DFT results

PBE predicts that CuAu-ordered In<sub>0.5</sub>Ga<sub>0.5</sub>P (space group P-4m2, tetragonal) has an energy of mixing from InP and GaP in the F-43m structure of 25.09 meV/atom.